Calculated properties

Si-I, Se substitutional complexed with an Au substitutional, spin-polarized, total moment 2 μB at charge state +1 and 1 μB at charge state 0 | r²SCAN (remark: the spin is unsure; such energies were too low in their lab check) | vertical optical emission energy, conduction band to defect, charge +1 before capture: 0.33 eV | vertical photoionisation energy for electron release from charge state 0: 0.59 eV | vertical emission energy for radiative hole capture at charge state 0: 0.18 eV | E$_{opt}$ (vertical), hole photoionization to the valence band from charge +1: 0.44 eV